First-principles data

At the r²SCAN level, the (100) surface of CaMg5La2 (I4/mmm) (12.4 Å film) shows a near-Fermi-level density of states (DOS, window half-width ≈ 0.2 eV) of 0.896 states/eV per atom.